{"compound": "a shorted capacitor of polar (Pca21) Hf0.5Zr0.5O2 (111) between Ru(0001) electrodes", "system": "6 cation planes thick, ordered alloy, hcp Ru strained to fit the film, abrupt single-domain model, polarization counted from cubic fluorite, with 1/2 O removed and 1/2 F added for each outermost cation at its top interface, polarized toward the top interface, at the interface that the polarization points toward", "method": "r2SCAN+rVV10", "remark": "not checked against measurements", "interfacial Zr–Ru contact density (Zr in the film, Ru in the electrode) [per nm²]": 17.7, "closest Zr(film)···Ru(electrode) contact [Å]": 2.92, "mean interfacial bond length between film Zr and electrode Ru [Å]": 3.33}